crystal  system  method  remark  result
amorphous ternary oxide containing gallium and zinc in a mole ratio of 2 to 1  O atom (neighbours Ga at 1.84 Å (which has 5 O), Ga at 1.89 Å (5 O), Zn at 1.94 Å (5 O)), undefected host, quenched structure no. 5, broadening width 1 eV, energies corrected to reproduce the experimental peak in ZnO  LAK with a full core hole on r2SCAN geometries  such values missed their lab check; a learned potential made the glass  X-ray absorption onset E_onset at the O K edge (0.25 Mb criterion) 532.52 eV; O K-edge XAS centroid (528–548 eV) 538.80 eV; O K-edge XAS peak position (1st of 3 peaks) 534.5 eV; O K-edge absorption peak energy (2nd of 3 peaks) 538.3 eV; energy of the 3rd of 3 peaks in the O K-edge XAS spectrum 543.2 eV
amorphous 1:4:1 indium-gallium-zinc oxide  O atom (neighbours Ga at 1.83 Å (which has 4 O), Ga at 1.86 Å (3 O), In at 2.21 Å (6 O); 2.3 Å from the defect) at an O vacancy (charge 0; the missing O was bonded to 3 Ga; nearest metals Ga at 1.6 Å, Ga at 1.7 Å, Ga at 2.4 Å, Ga at 2.8 Å and Ga at 3.2 Å), 1 eV smearing, energy calibration from the experimental ZnO peak position  LAK with a full core hole on r2SCAN geometries  such values missed their lab check; a learned potential made the glass  X-ray absorption onset E_onset at the O K edge (0.25 Mb criterion) 532.01 eV; O K-edge XAS centroid (528–548 eV) 538.49 eV; O K-edge XAS peak position (1st of 4 peaks) 534.8 eV; O K-edge absorption peak energy (2nd of 4 peaks) 539.3 eV; energy of the 3rd of 4 peaks in the O K-edge XAS spectrum 543.2 eV; O K-edge NEXAFS peak position (4th of 4) 545.9 eV
amorphous ternary oxide containing indium and zinc in a mole ratio of 1 to 3  O atom (of a hydroxyl; neighbours Zn at 2.04 Å (which has 4 O), Zn at 2.07 Å (4 O), In at 2.31 Å (6 O); H at 1.005 Å; 1.01 Å from the defect) at interstitial H (charge +1; as a hydroxyl; nearest metals Zn at 2.2 Å, Zn at 2.5 Å, In at 2.7 Å, In at 2.8 Å and Zn at 2.8 Å), 1 eV smearing, energy calibration from the experimental ZnO peak position  r2SCAN with a full core hole  such values missed their lab check; a learned potential made the glass  X-ray absorption onset E_onset at the O K edge (0.25 Mb criterion) 533.19 eV; O K-edge XAS centroid (528–548 eV) 539.34 eV; X-ray energy at which the O K-edge absorption has its only peak 539.2 eV
amorphous InGaZnO4 (cooled at 270 K/ps)  O atom (neighbours Ga at 1.82 Å (which has 4 O), Zn at 1.95 Å (4 O), In at 2.09 Å (3 O); 2.6 Å from the defect) at an O vacancy (charge 0; the missing O was bonded to 1 In and 3 Zn; nearest metals In at 1.4 Å, Zn at 1.7 Å, Zn at 2.1 Å, Zn at 2.4 Å and Ga at 3.7 Å), 1 eV broadening, energy scale calibrated to ZnO's measured peak  r2SCAN with half a core hole  such values missed their lab check; a learned potential made the glass  X-ray absorption onset E_onset at the O K edge (0.25 Mb criterion) 531.60 eV; O K-edge XAS centroid (528–548 eV) 538.86 eV; O K-edge XAS peak position (1st of 2 peaks) 535.7 eV; O K-edge absorption peak energy (2nd of 2 peaks) 546.3 eV
amorphous ternary oxide containing gallium and zinc in a mole ratio of 1 to 2  O atom (of a hydroxyl; neighbours Ga at 1.88 Å (which has 4 O), Zn at 1.99 Å (4 O); H at 0.989 Å; 0.99 Å from the defect) at interstitial H (charge +1; as a hydroxyl; nearest metals Ga at 2.4 Å, Zn at 2.4 Å, Zn at 2.4 Å, Zn at 2.7 Å and Zn at 2.9 Å), 1 eV smearing, energy calibration from the experimental ZnO peak position  r2SCAN with half a core hole  such values missed their lab check; a learned potential made the glass; includes a lasting rearrangement of the glass  X-ray absorption onset E_onset at the O K edge (0.25 Mb criterion) 533.99 eV; O K-edge XAS centroid (528–548 eV) 540.49 eV; O K-edge XAS peak position (1st of 3 peaks) 535.8 eV; O K-edge absorption peak energy (2nd of 3 peaks) 539.1 eV; energy of the 3rd of 3 peaks in the O K-edge XAS spectrum 540.4 eV
amorphous form of In₂O₃  O atom (of a hydroxyl; neighbours In at 2.12 Å (which has 5 O), In at 2.19 Å (6 O); H at 0.988 Å; 0.99 Å from the defect) at interstitial H (charge +1; as a hydroxyl; nearest metals In at 2.5 Å, In at 2.6 Å, In at 2.7 Å, In at 2.8 Å and In at 3.0 Å), 1 eV smearing, energy calibration from the experimental ZnO peak position  r2SCAN with half a core hole  such values missed their lab check; a learned potential made the glass  X-ray absorption onset E_onset at the O K edge (0.25 Mb criterion) 532.88 eV; O K-edge XAS centroid (528–548 eV) 539.97 eV; O K-edge XAS peak position (1st of 2 peaks) 534.4 eV; O K-edge absorption peak energy (2nd of 2 peaks) 541.1 eV
amorphous In-Ga oxide (In:Ga = 3:1)  O atom (neighbours Ga at 1.87 Å (which has 4 O), Ga at 1.92 Å (4 O), In at 2.33 Å (6 O), In at 2.34 Å (5 O); 2.58 Å from the defect) at an O vacancy (charge +2; the missing O was bonded to 2 In and 2 Ga; nearest metals Ga at 2.2 Å, Ga at 2.3 Å, In at 2.3 Å, In at 2.4 Å and Ga at 3.6 Å), 1 eV broadening, energy scale calibrated to ZnO's measured peak  LAK with a full core hole on r2SCAN geometries  such values missed their lab check; a learned potential made the glass  X-ray absorption onset E_onset at the O K edge (0.25 Mb criterion) 532.33 eV; O K-edge XAS centroid (528–548 eV) 538.69 eV; O K-edge XAS peak position (1st of 3 peaks) 533.8 eV; O K-edge absorption peak energy (2nd of 3 peaks) 541.0 eV; energy of the 3rd of 3 peaks in the O K-edge XAS spectrum 547.1 eV
amorphous 5:1:3 indium-gallium-zinc oxide  O atom (neighbours Ga at 1.79 Å (which has 4 O), Zn at 1.92 Å (5 O), In at 2.20 Å (6 O)), undefected host, quenched structure no. 5, broadening width 1 eV, energies corrected to reproduce the experimental peak in ZnO  LAK with a full core hole on r2SCAN geometries  such values missed their lab check; a learned potential made the glass  X-ray absorption onset E_onset at the O K edge (0.25 Mb criterion) 531.89 eV; O K-edge XAS centroid (528–548 eV) 538.38 eV; O K-edge XAS peak position (1st of 3 peaks) 534.3 eV; O K-edge absorption peak energy (2nd of 3 peaks) 539.0 eV; energy of the 3rd of 3 peaks in the O K-edge XAS spectrum 543.0 eV